Q: What does r2SCAN with a full core hole give for an O atom (of a hydroxyl; neighbours Zn at 1.91 Å (which has 3 O), Ga at 1.95 Å (4 O); H at 0.972 Å; 0.97 Å from the defect) at interstitial H (charge +1; as a hydroxyl; nearest metals Zn at 2.4 Å, Ga at 2.5 Å, Zn at 2.7 Å, Zn at 3.3 Å and Zn at 3.3 Å) in low-density amorphous InGaZnO₄ (4.75 g/cm³) (1 eV broadening, energy scale calibrated to ZnO's measured peak) (remark: not checked against measurements; a learned potential made the glass; includes a lasting rearrangement of the glass)?
A: The O K-edge absorption cross section at the 1st of 2 peaks is 1.72 Mb and the peak absorption cross section at the oxygen K edge (2nd peak out of 2) is 0.49 Mb.

Q: What does r2SCAN with half a core hole give for an O atom (of a hydroxyl; neighbours In at 2.19 Å (which has 6 O), In at 2.22 Å (6 O), In at 2.25 Å (6 O); H at 1.012 Å; 1.01 Å from the defect) at interstitial H (charge +1; as a hydroxyl; nearest metals In at 2.6 Å, In at 2.7 Å, In at 2.8 Å, In at 2.9 Å and In at 3.0 Å) in amorphous In-Zn mixed oxide with a molar In-to-Zn ratio of 2:1 (1 eV broadening, energy scale calibrated to ZnO's measured peak) (remark: not checked against measurements; a learned potential made the glass)?
A: The O K-edge absorption cross section at the 1st of 2 peaks is 0.77 Mb and the peak absorption cross section at the oxygen K edge (2nd peak out of 2) is 1.52 Mb.

Task: estimate the r2SCAN with half a core hole result for an O atom (neighbours Zn at 1.91 Å (which has 4 O), Zn at 1.94 Å (5 O), In at 2.07 Å (5 O), In at 2.34 Å (6 O)) in amorphous In-Zn mixed oxide with a molar In-to-Zn ratio of 5:1 (defect-free, quenched sample 5, 1 eV broadening, energy scale calibrated to ZnO's measured peak) (remark: not checked against measurements; a learned potential made the glass).
Answer: O K-edge absorption cross section at the 1st of 4 peaks 0.95 Mb, peak absorption cross section at the oxygen K edge (2nd peak out of 4) 0.90 Mb, O K-edge absorption cross section at the 3rd of 4 peaks 0.78 Mb and maximum cross-section of the 4th of 4 peaks in the O K-edge absorption spectrum 0.48 Mb

Task: estimate the r2SCAN with half a core hole result for an O atom (neighbours Zn at 1.90 Å (which has 4 O), Zn at 1.98 Å (4 O), Zn at 2.00 Å (4 O), Ga at 2.11 Å (5 O)) in amorphous oxide with a metal composition of In:Ga:Zn = 2:1:3 (defect-free, quenched sample 3, 1 eV broadening, energy scale calibrated to ZnO's measured peak) (remark: not checked against measurements; a learned potential made the glass).
Answer: O K-edge absorption cross section at the 1st of 4 peaks 0.96 Mb, peak absorption cross section at the oxygen K edge (2nd peak out of 4) 1.03 Mb, O K-edge absorption cross section at the 3rd of 4 peaks 0.84 Mb and maximum cross-section of the 4th of 4 peaks in the O K-edge absorption spectrum 0.58 Mb

Task: estimate the r2SCAN with a full core hole result for the mean spectrum of 8 random O atoms in amorphous Ga-Zn mixed oxide with a molar Ga-to-Zn ratio of 1:5 (defect-free, quenched sample 5, 1 eV broadening, energy scale calibrated to ZnO's measured peak) (remark: not checked against measurements; a learned potential made the glass).
Answer: O K-edge absorption cross section at the 1st of 2 peaks 0.99 Mb and peak absorption cross section at the oxygen K edge (2nd peak out of 2) 0.97 Mb